crystal; symmetry; system; theory; remark; workfunction [eV]
(10-10)-oriented TiNbGe surface; P-62m; 17.8 Å film; GGA-PBEsol; -; 4.24
Ca6ZnAl; I4/mmm; (100) surface, 10.5 Å film; r2SCAN meta-GGA; -; 2.95
Ti3Se2; I4/mmm; sheet, 2 layers; rVV10; -; 4.42
(11-20)-oriented Sr2RhGa surface; R3m; 6.4 Å film; vdW-DF-cx; -; 2.09
HgTl; -; (110) film, about 11 Å thick; r2SCAN meta-GGA; -; 3.74
(110)-oriented MoPt3 surface; Pmmm; 4.5 Å film; GGA-PBEsol; -; 5.45
L12 Fe3Ga; Pm-3m; (311) surface, 4.3 Å film; r2SCAN+rVV10; -; 4.62
(001)-oriented Mg5Pt6Al surface; Immm; 12.4 Å film; r2SCAN+SOC; -; 4.16
Nb2WCrC2; P4mm; (110) surface, 6.7 Å film; HSE06 hybrid DFT; -; 4.45
(0001)-oriented TaSn2 surface; P6_222; 12.3 Å film; r2SCAN+SOC; -; 4.25
PdSeS; P3m1; 2D sheet, 2 layers; rev-vdW-DF2; doubtful; 5.06
(110)-oriented HfTi4N5 surface; I4/mmm; 8.6 Å film; TM; -; 2.56
Y3AsS2; P-3m1; (10-10) surface, 3.4 Å film; DFT-LDA; doubtful; 4.50
(11-20)-oriented SnSi3CGe3 surface; R3m; 7.6 Å film; DFT-LDA; -; 4.72
(100)-oriented Y2ScGe2 surface; P4/mbm; 14.5 Å film; HSE06 hybrid DFT; -; 3.08
V3Cr2Ru; P4/mmm; (101) surface, 11.0 Å film; GAM; -; 3.71
(10-10)-oriented MgY2Rh3 surface; P-3m1; 8.1 Å film; GGA-PBEsol; -; 3.50
(100)-oriented MgPt5Al2 surface; I4/mmm; 4.0 Å film; HSE12; doubtful; 4.58
(11-20)-oriented Co2NiCu surface; R3m; 4.9 Å film; r2SCAN meta-GGA; -; 4.45
HfWO4; Cmmm; (100) surface, 6.8 Å film; r2SCAN meta-GGA; -; 4.31
TiIrO4; I41md; (110) surface, 4.6 Å film; DFT-LDA; -; 6.64
BaCoNiP2; -; (100) thin film, about 8 Å thick; r2SCAN meta-GGA; -; 3.58
Ta5Rh; P4/mmm; (110) surface, 9.2 Å film; r2SCAN meta-GGA; -; 4.65
(110)-oriented FeGaAl surface; I4mm; 10.7 Å film; GGA-PBEsol; doubtful; 4.51
TiRu2Si; -; (110) film, about 15 Å thick; GGA-PBEsol; -; 4.44
Ti2Co7; -; (001) thin film, about 12 Å thick, with Ir for the outermost Co; r2SCAN meta-GGA; doubtful; 5.25
(100)-oriented Sc5Co surface; C2/m; 10.1 Å film; r2SCAN meta-GGA; -; 3.17
(110)-oriented RhPt2Zn3 surface; P4/mmm; 10.7 Å film; HSE06 hybrid DFT; -; 4.90
(110)-oriented NiAu4 surface; I4/m; 13.4 Å film; DFT-LDA; -; 5.47
(001)-oriented NiHfAs2 surface; Pnma; 19.4 Å film; GGA-PBEsol; -; 4.70
(110)-oriented RuIr3 surface; P4/mmm; 9.5 Å film; HSE06 hybrid DFT; -; 5.53
Ca2Pd3; -; (110) thin film, about 9 Å thick; optPBE-vdW; -; 3.78